Na2 Se4 Sn1 Zn1 (No. 121), at 1 GPa by HSE => dilatation ΔV/V -3.434 %
Ni2PtCu4Al3 (P3m1), at 4 GPa by r²SCAN => dilatation ΔV/V -2.745 %
Hf3 Se3 Te5 Zr1 (No. 156), at 2 GPa by r²SCAN+D3(BJ) => dilatation ΔV/V -5.778 %
Co4 Rh1 (No. 87), at 16 GPa by GGA-PBEsol => dilatation ΔV/V -6.260 %